Calculated properties

* gas-phase abstraction reaction of H atoms with MoBr4 to give MoBr3 and HBr: ωB97M-V//ωB97X-D3(BJ) (remark: this method missed its lab check on activation energies) activation enthalpy at 298 K (from separated reactants, quartet path) 16.0 kJ/mol
* SiH3N(C(CH3)(NCH3))(CH3)* → SiH2N(C(CH3)(NCH3))(CH3)* + H* on the Ru(10-15) surface: RPBE//rev-vdW-DF2 (remark: it probably has a faster way to split) activation barrier from the adsorbed reactant 0.02 eV, energy of the transition state relative to the gas-phase reactant -2.47 eV
* native oxide of molybdenum, modeled as amorphous MoO3 with 4.1 OH per nm², reaction O-H* + Hf(MeCp)2Me(OMe) → O-Hf(MeCp)2(OMe)* + CH4 (Hf(MeCp)2Me(OMe) = methoxo(methyl)bis(methylcyclopentadienyl)hafnium), 1.46 nm² slab cell, gas phase at 10 Pa: transition-state theory on HSE06-D3(BJ)//r2SCAN+rVV10 (remark: r2SCAN+rVV10 missed its lab check on sticking probabilities; a lower, reacted state exists; an electron probably moves on adsorption; an upper limit; from a constrained structure, not a true saddle; one patch of a glass that a learned potential made; with estimated vibrations) log10 of the rate constant of the reaction from the adsorbed state in s⁻¹ (250 °C) 1.7
* SiO2(101) (α-cristobalite, single SiOH: 4.9 nm⁻²), Si atom (in C6H15O3Si; bonded to 3 O, and to O of the surface) of the adsorbed product of the step O-H* + Si(OEt)4 → O-Si(OEt)3* + EtOH, adsorption density 0.61 nm⁻²: r2SCAN ΔSCF on r2SCAN+rVV10 geometries (remark: its lab check passed, but had no case like this; the product may have lower forms) core-level Si 2p3/2 binding energy (from the vacuum level of the adsorbate-free surface, calibrated to one measured line) 108.27 eV, core-level Si 2p3/2 binding-energy shift (relative to the substrate's own line) -0.37 eV, initial-state part of the Si 2p3/2 shift (relative to the substrate's own line) -0.35 eV, final-state (screening) part of the Si 2p3/2 shift (relative to the substrate's own line) -0.02 eV
* wurtzite-type Ga0.75Sc0.25N with lanthanum substituted on 2.08% of the cation sites, cell and ions relaxed to zero stress, single Ga35Sc12LaN48 SQS cell: r2SCAN+rVV10 mean Bader charge of Ga 1.64 e, mean Bader charge of Sc 1.89 e, mean Bader charge of La 1.82 e, mean Bader charge of N -1.71 e
* Pt_W in W(110) (site depth 4.4 Å): RPBE on rescaled rev-vdW-DF2 geometries (remark: the same calculation in rev-vdW-DF2 missed its lab check on pure metals) substitution energy (Pt taken from solid Pt, W returned to solid W) 0.87 eV
* gas-phase electron-impact dissociative ionization e + SnH2(NH3) → SnH(NH3)⁺ + H + 2e: PBE0-D3(BJ)//ωB97X-D3(BJ) (remark: not checked against measurements) thermochemical threshold energy at 0 K 8.79 eV
* solution-phase reaction Si(CH3)(OSiH3)3 + HF → SiF(CH3)(OSiH3)2 + SiH3(OH) (solvent: water), in pure water, 1 M undissociated molecules, continuum solvation only: LC-ωPBE-D3(BJ)/SMD//B3LYP-D4 (remark: checked against only a few measurements; the continuum hydrates HF too weakly) Gibbs energy of reaction at 25 °C -26.1 kJ/mol